DFT results

Compound & Space group & System & Theory & Remark & Result & lab value \\
\hline
C22H18O2 & P-1 & at 2 GPa & rVV10 & doubtful & electron effective mass 4.89 m_e & - \\
RhFe & No. 141 & - & PBEsol & - & near-Fermi-level density of states (DOS, window half-width ≈ 0.2 eV) 1.349 states/eV per atom; Fermi velocity averaged over the Fermi surface 2.693 10⁵ m/s; electron spin polarization in an energy window around E$_F$ 17.68 %; largest local magnetic moment (spin contribution) 2.425 μ_B & RhFe (CsCl type, Pm-3m): ordered moment 3.3 μB (for Fe, antiferromagnetic phase, neutron diffraction) \\
ordered Ba$_{0.5}$Sr$_{1.5}$Mg$_2$Bi$_2$S & No. 38 & - & SevenNet-l3i5 (machine-learned potential) & - & K$_0$ 43 GPa & - \\
Cr$_2$Ir & No. 227 & -0.5% biaxial strain in the (001) plane & TM & - & near-Fermi-level density of states (DOS, window half-width ≈ 0.2 eV) 0.729 states/eV per atom; strain energy 0.984 meV per atom; ⟨σ$_∥$⟩ (tension positive) -2.673 GPa & - \\
C$_{18}$H$_4$Cl$_4$As$_4$S$_4$ & No. 2 & - & r2SCAN+D3(BJ) & - & average volume per atom 15.9 A^3/atom & - \\
ordered MoS$_{0.5}$Se$_{1.5}$ & No. 156 & - & r2SCAN+D3(BJ) & - & average volume per atom 19.8 A^3/atom & - \\
CdZr3N & Cmcm & - & TM & doubtful: it includes the strain energy of another functional's geometry & E$_f$ -0.89 eV/atom & - \\
FeOI & P2/c & - & rVV10 & - & E$_f$ -0.97 eV/atom & - \\
CaAuSb & No. 186 & +0.8% biaxial strain in the (10-10) plane & HSE06 & - & computed band gap 0.00 eV & - \\
C6H8N3O5Re & P-1 & - & rVV10 & - & computed direct band gap 3.194 eV & - \\
Sr$_2$Ga$_2$Bi & No. 65 & +3% biaxial strain in the (001) plane, other dimensions held & HSE06 & - & near-Fermi-level density of states (DOS, window half-width ≈ 0.2 eV) 0.451 states/eV per atom; strain energy 14.26 meV per atom; ⟨σ$_∥$⟩ (tension positive) 2.425 GPa & - \\
Ce$_2$PdGe & No. 11 & - & PBEsol & - & theoretical density 8.241 g/cm^3; average nearest-neighbour interatomic distance 2.813 Å; cell parameter a 5.942 Å; b lattice parameter 4.172 Å; cell length c 7.992 Å; lattice angle β of the conventional cell 110.9 deg & - \\
BaMgO$_2$ & No. 123 & - & HSE06 & - & computed direct band gap 2.127 eV; shear modulus (VRH average) 51.40 GPa; Young's modulus E in the Hill approximation 130.5 GPa; elastic stiffness constant C$_{11}$ 154.8 GPa; elastic stiffness constant C$_{12}$ 64.93 GPa; elastic stiffness constant C$_{13}$ 58.83 GPa & - \\
Pb$_2$ZnS$_2$Se & No. 36 & - & GW (G0W0@r2SCAN) & - & computed direct band gap 2.124 eV & - \\
MoRhNiAg & P4mm & - & PBEsol & - & E$_f$ 0.21 eV/atom & - \\
TaTcIrAl & No. 131 & - & HSE06 & doubtful: it includes the strain energy of another functional's geometry & E − E(F$\bar{4}$3m ordering) 78.24 meV per atom & - \\
Ba$_6$NiAu & No. 163 & on the lattice of Ba6NiCu & PET-OMat-S (machine-learned potential) & - & shear modulus (VRH average) 7.24 GPa; Young's modulus E in the Hill approximation 18.40 GPa; elastic stiffness constant C$_{11}$ 23.41 GPa; elastic stiffness constant C$_{12}$ 9.59 GPa; elastic stiffness constant C$_{13}$ 7.52 GPa; elastic stiffness constant C$_{33}$ 24.40 GPa & - \\
Sn$_3$PtS$_7$Te & No. 160 & +3% uniaxial strain along [0001] & vdW-DF-C09 & - & hole conductivity effective mass (directional harmonic mean) 0.933 m_e & - \\
C$_6$H$_6$N$_4$O$_2$ & No. 2 & at 6 GPa & r2SCAN+D3(BJ) & doubtful: the cell isn't fully relaxed & hole conductivity effective mass (directional harmonic mean) 4.183 m_e & - \\
Zr$_2$Co$_2$Sn & No. 127 & +1.5% uniaxial strain along [001] & PBEsol & - & near-Fermi-level density of states (DOS, window half-width ≈ 0.2 eV) 0.867 states/eV per atom; strain energy 1.435 meV per atom; σ (uniaxial, tension positive) 1.663 GPa & - \\
Pd$_{12}$AuSn$_3$ & No. 123 & +2% uniaxial strain along [001] & r²SCAN & - & average volume per atom 16.0 A^3/atom & - \\
YGe$_2$ & No. 191 & - & MS2 & - & near-Fermi-level density of states (DOS, window half-width ≈ 0.2 eV) 0.453 states/eV per atom; Fermi velocity averaged over the Fermi surface 7.095 10⁵ m/s & - \\
Fe$_2$InSi & No. 123 & spins alternating (110) planes & HSE06 & doubtful: it includes the strain energy of another functional's geometry & relative energy vs. the run started from ferromagnetic order 23.18 meV per Fe atom & - \\
Ba$_3$Tb$_2$O$_5$Cl$_2$ & No. 139 & -1.2% biaxial strain in the (110) plane & HSEsol & - & net magnetic moment μ 1.00 μ_B/atom & - \\
thorium oxydifluoride (ThOF$_2$) & No. 59 & - & SCAN & doubtful & electron effective mass 2.96 m_e & - \\
In$_2$Al$_3$N$_3$P$_2$ & No. 160 & -3% uniaxial strain along [0001] & r²SCAN & - & ⟨ε$_⊥$⟩ 0.885 % & - \\
rutile stannic oxide & - & +3% biaxial strain in the (100) plane & WC & - & computed band gap 0.26 eV & unstrained SnO2 (rutile, P42/mnm): band gap 3.7 eV \\
Ba3SrAu2O & Cmmm & - & vdW-DF3-opt2 & - & near-Fermi-level density of states (DOS, window half-width ≈ 0.4 eV) 0.717 states/eV per atom & - \\
tricalcium divanadate (Ca$_3$V$_2$O$_8$) & No. 12 & -1.5% uniaxial strain along [010] & PET-OMat-S (machine-learned potential) & - & strain energy 1.026 meV per atom; σ (uniaxial, tension positive) -1.583 GPa & - \\
ordered Ga$_{0.25}$Al$_{0.75}$P$_{0.75}$As$_{0.25}$ & No. 160 & - & HSE06 & - & elastic stiffness constant C$_{13}$ 43.34 GPa; elastic stiffness constant C$_{33}$ 172.2 GPa; elastic stiffness constant C$_{44}$ 44.79 GPa; Hill-averaged Poisson ratio 0.255; hardness (Vickers, empirical estimate) 7.613 GPa; longitudinal sound velocity v$_l$ (polycrystalline) 6.993 km s⁻¹ & - \\
Hf$_2$TaGe$_6$ & No. 21 & - & MACE-MPA-0 (machine-learned potential) & - & E$_f$ -0.35 eV/atom & - \\
V$_2$Re$_7$ & No. 164 & -1.6% biaxial strain in the (0001) plane & PBEsol & - & near-Fermi-level density of states (DOS, window half-width ≈ 0.2 eV) 0.774 states/eV per atom; strain energy 13.64 meV per atom; ⟨σ$_∥$⟩ (tension positive) -9.957 GPa & - \\